First-principles data

crystal; symmetry; theory; result
PdRb2Br4; P4/mmm; r2SCAN+rVV10; VB1–VB2 splitting 0.00 eV
PtLa4Te2Se; P2/m; r2SCAN+rVV10; elastic constant C46 8.6 GPa
Fe2LiCl6; C2; r2SCAN+U+rVV10; asymptotic Curie temperature -84 K
Ti2PtAu; P4/mmm; r²SCAN; "real part of the dielectric constant at a wavelength of 633 nm -4.0; dielectric loss factor ε″ at 633 nm wavelength 18"
Al2Cu4Pa; I4/mmm; r²SCAN; "number of 6d electrons per protactinium atom in filled states 3.7; barycentre of the filled part of the Pa 6d band referenced to the Fermi energy -3.44 eV; number of 5f electrons per protactinium atom in filled states 1.7; barycentre of the filled part of the Pa 5f band referenced to the Fermi energy -1.63 eV; number of 3d electrons per copper atom in filled states 9.6; barycentre of the filled part of the Cu 3d band referenced to the Fermi energy -4.02 eV"
AgIr4Y5; P4/mmm; r²SCAN; volume per atom 20.7 Å3/atom
MgPd4Te; Amm2; r²SCAN; "average QTAIM atomic volume of Mg 5.6 Å3; average QTAIM atomic volume of Pd 18.1 Å3; average QTAIM atomic volume of Te 20.4 Å3"
AgScSe2O8; C2/m; r²SCAN; r2SCAN-calculated gap in the absence of spin-orbit effects 2.58 eV
B2TeO5; C2/c; r2SCAN+rVV10; "elastic constant C44 29.0 GPa; elastic constant C55 16.7 GPa; elastic constant C66 14.2 GPa; elastic constant C15 3.8 GPa; elastic constant C25 2.9 GPa; elastic constant C35 3.3 GPa"
Cu3TeO3Cl3; P-1; r²SCAN; "elastic constant C45 6.0 GPa; elastic constant C46 0.6 GPa; elastic constant C56 2.2 GPa"
Sc8GeAs3Se4; R-3m; r²SCAN; product of resistivity and electron mean free path along the least favourable axis 19.7 ×10⁻¹⁶ Ω m²
C8H10O8; P21/c; r2SCAN+rVV10 shifted to the HSE06 gap; "zero-frequency electronic refractive index 1.77; optical permittivity ε_opt 3.12; RI at 589 nm 1.85; Δn (long-wavelength limit) 0.449; optical birefringence at 589 nm 0.589; ν_d 8.4"